Q: What does r2SCAN+rVV10 give for BaGa₂Te₂Se₂ in Cccm?
A: The cell volume per atom is 32.1 Å³ per atom.

Q: What does r²SCAN give for Y2HfCo9 in R-3m?
A: The N(EF) is 1.13 per eV per atom.

Task: estimate the r2SCAN+rVV10 result for barium strontium indium chloride (BaSrIn₂Cl₆) in R3.
Answer: E_f -2.09 eV/atom

Q: What does r²SCAN give for manganese silicide (Mn₅Si) in C2/m?
A: The K0 is 114 GPa.

Q: What does r2SCAN+U give for barium terbium manganese oxide (Ba₂Tb₂Mn₄O₁₁) in Ibam?
A: The mean atoms-in-molecules (AIM) basin volume for Ba is 21.2 Å³, the mean atoms-in-molecules (AIM) basin volume for Tb is 13.5 Å³, the mean atoms-in-molecules (AIM) basin volume for Mn is 8.3 Å³ and the mean atoms-in-molecules (AIM) basin volume for O is 12.2 Å³.

Task: estimate the HSE06 result for mercury gallium aluminum sulfide (HgGaAlS₄) in I-4.
Answer: computed smallest direct band-gap energy Eg,dir 3.00 eV, computed electronic band gap Eg with SOC included 2.99 eV and computed direct band gap with SOC 2.99 eV

Q: What does r2SCAN+rVV10 shifted to the HSE06 gap give for sodium actinium sulfide (NaAcS₂) in I4₁/amd?
A: The refractive index extrapolated to infinite wavelength is 2.15, the high-frequency dielectric constant is 4.63, the index of refraction at 589 nm is 2.24, the static electronic birefringence is 0.002, the Δn(589 nm) is 0.003 and the constringence is 17.

Task: estimate the r²SCAN result for MgSn(AsO4)2 in C2/m.
Answer: number of electrons in occupied 4p states per As atom 1.2, band center ε_4p − E_VBM of occupied As states -5.12 eV, number of electrons in occupied 2p states per O atom 5.0 and band center ε_2p − E_VBM of occupied O states -2.93 eV

Task: estimate the r2SCAN+U result for K₃Fe(SO₄)₃ in R-3.
Answer: computed electronic band gap 2.56 eV

Q: What does r²SCAN give for silver aluminum oxide (AgAl₁₁O₁₇) in Ama2?
A: The E_f is -3.11 eV/atom.

Task: estimate the r²SCAN result for lanthanum gold antimonide (LaAu₄Sb) in F-43m.
Answer: La 5d projected DOS at the Fermi level (states/eV per La atom) 0.26, La 4f projected DOS at the Fermi level (states/eV per La atom) 0.035, Au 5d projected DOS at the Fermi level (states/eV per Au atom) 0.024, Sb 5s projected DOS at the Fermi level (states/eV per Sb atom) 0.013 and Sb 5p projected DOS at the Fermi level (states/eV per Sb atom) 0.26

Task: estimate the HSE06 result for Y₃O₃Se in R-3.
Answer: computed smallest direct band-gap energy Eg,dir 1.57 eV and computed electronic band gap Eg with SOC included 1.06 eV

Q: What does r²SCAN give for Nb₂V₅Mo₅ intermetallic in C2/m?
A: The magnetic moment per atom is 0.09 μ_B/atom.

Task: estimate the r²SCAN result for scandium chromium aluminum carbide (Sc₄Cr₂Al₃C₃) in C2/c.
Answer: Sc 3d projected DOS at the Fermi level (states/eV per Sc atom) 0.37, Cr 3d projected DOS at the Fermi level (states/eV per Cr atom) 0.70, Al 3p projected DOS at the Fermi level (states/eV per Al atom) 0.23 and C 2p projected DOS at the Fermi level (states/eV per C atom) 0.10

Q: What does r2SCAN+rVV10 give for Rb₂SiTeSe₂ in C2/m?
A: The computed electronic band gap is 1.87 eV.

Task: estimate the r²SCAN result for TiTaMo intermetallic in Cmcm.
Answer: stiffness coefficient c44 68.7 GPa, stiffness coefficient c55 66.5 GPa and stiffness coefficient c66 37.9 GPa